Within HSE06, YTiNO2 (I212121) is found to have a calculated smallest direct gap of 2.797 eV.